First-principles data

ordered Hf0.25Zr0.25Ti0.5Si2 (Cm) by DFT-PBEsol => N(E) within ~0.4 eV of EF 0.278 states/eV per atom
B2 CoAl (Pm-3m), Ni substituting for Co, 12.5% Ni by PW91 (remark: doubtful) => N(E) within ~0.4 eV of EF 0.492 states/eV per atom
Lu-Fe-Al compound Lu2FeAl3 (R-3m), neutral vacant Al site, supercell size: 24 atoms by DFT-PBE => N(E) within ~0.4 eV of EF 0.819 states/eV per atom, spin polarisation near the Fermi level -20.83 %, total spin magnetic moment of the cell 7.273 μ_B, maximum local spin moment 2.059 μ_B
Ti-Ga compound Ti5Ga4 (P63/mcm), substitutional Pb impurity at the Ga site (9-fold site), site fraction 1/16 by DFT-PBEsol => N(E) within ~0.4 eV of EF 1.006 states/eV per atom
HgZn4As3 (mercury zinc arsenide) (P4/mmm), neutral native Hg interstitial, supercell size: 32 atoms by DFT-PBEsol => N(E) within ~0.4 eV of EF 0.270 states/eV per atom
C15 Mg2La, neutral vacant La site, supercell size: 24 atoms by DFT-r2SCAN => N(E) within ~0.4 eV of EF 0.944 states/eV per atom
ordered In0.6Ga0.4Sb (R3m), substitutional Cd impurity at the In site (site 3 of 3), x_Cd = 16.7% by r²SCAN+rVV10 (remark: doubtful) => N(E) within ~0.4 eV of EF 0.142 states/eV per atom
Li2Si (R-3m), Ag substituting for Li (13-fold site), 25% Ag by DFT-r2SCAN => N(E) within ~0.4 eV of EF 0.187 states/eV per atom